DFT results

r²SCAN gives defect complex V_O + 2 H near the heterointerface of an amorphous HfO$_2$ film on amorphous SiO$_2$ (depth in a-HfO$_2$ = 5.5 Å, relative to interface 1) (remark: one site in one model; not checked against measurements) an E$_b$ (positive = bound) vs. 2 isolated interstitial H atoms 3.8 Å into a-HfO$_2$, E$_F$ at the CBM of a-HfO$_2$ of 0.00 eV.